Computed values

* methylated amorphous SiO2 (a model of SiOCH), with 2.8 Si-CH3 and 1.4 OH per nm², (1-ethyl-1,4-cyclohexadiene)(ethylbenzene)ruthenium adsorbed on a full inhibitor layer of butylphosphonic acid (bound by BuPO3H2 + OH* → PC4H10O3* + H2O; 0.7 per nm²), 1.45 nm² cell: transition-state theory on rev-vdW-DF2//r2SCAN+rVV10 (remark: not checked against measurements; one patch of a glass that a learned potential made; the slab may have a lower form; with estimated vibrations) Arrhenius activation energy of molecular desorption at 250 °C 0.73 eV, log10 of the rate constant for non-dissociative desorption in s⁻¹ at 150 °C 10.3, log10 of the rate constant for non-dissociative desorption in s⁻¹ at 250 °C 12.0